According to PBEsol+D3(BJ), the (11-20) surface of CsLaTe2 (space group R3m) (11.7 Å film) has a computed lowest direct bandgap of 1.437 eV.
According to DFT (PBEsol), the ordered Mg0.4Cd0.6S(010) surface (space group Imm2) (10.2 Å thick film) has a computed lowest direct bandgap of 1.897 eV.